Calculated properties

[DFT-PBEsol] LaIrCd2 (space group Cmcm): minimum plasma frequency over all directions = 2.32 eV, largest principal plasma frequency = 3.77 eV, vF (rms) = 3.94 10⁵ m/s, resistivity–MFP product = 19.0 10⁻¹⁶ Ω m², minimum ρλ over the transport axes = 15.2 10⁻¹⁶ Ω m², resistivity scaling figure of merit ρ0 × λ (worst axis) = 34.1 10⁻¹⁶ Ω m²